DFT results

bare Al(111), ordered monolayer of the carboxylic acid C7H6O2 (R-COOH → RCOO* + ½ H2, R = phenyl), 4.15 molecules per nm², 2 per cell; rev-vdW-DF2 (remark: not checked against measurements); work function of the surface without the monolayer 4.23 eV